UCoAl<sub>4</sub> (space group P-62m)
functional: r2SCAN
absorption of a small sphere in water (400 to 700 nm): 12 μm²/μm³
absorption of a small sphere in water (700 to 1350 nm): 3.8 μm²/μm³

Hf<sub>3</sub>Ti<sub>3</sub>GaSb<sub>2</sub> (space group P-62m)
functional: r2SCAN
electrons per atom (filled shells, Ga 4p): 2.7
band centre from the Fermi level (filled shells, Ga 4p): -2.39 eV
electrons per atom (filled shells, Sb 5s): 1.4
band centre from the Fermi level (filled shells, Sb 5s): -10.63 eV
electrons per atom (filled shells, Sb 5p): 3.7
band centre from the Fermi level (filled shells, Sb 5p): -3.94 eV

Ba2Gd2Si4O13 (space group C2/c), 155Gd Mössbauer spectrum
functional: r2SCAN
isomer shift against a source in SmPd3 (Gd): 0.53 mm/s
quadrupole coupling (Gd): 4.00 mm/s
field gradient Vzz (Gd): 9.08 ×10²¹ V/m²
field gradient's asymmetry (Gd): 0.80

MoO3·H2O (space group P-1)
functional: r2SCAN+rVV10
electron mass (at 2° from a): 2.8 m_e
electron mass (at 9° from [1−1−1]): 17 m_e
electron mass (at 2° from [01−1]): 24 m_e